rev-vdW-DF2 predicts that the band of the free O-H stretch of hydrogen-bonded OH2 bonded to Mg (one mode per cell) at the reacting site before the step Mg-O-H* + HfCl4 → Mg-O-HfCl3* + HCl (earlier: MgCp2 binds at O-H and loses Cp as CpH, then H2O replaces the grafted group's Cp with OH, releasing CpH) on SiO2(101) (α-cristobalite, 4.9 single silanols/nm²) (cell covering 1.6 square nanometres) (remark: other bonds also changed, which the equation doesn't show) has a mean length of the bonds involved in the stretch of 0.971 Å.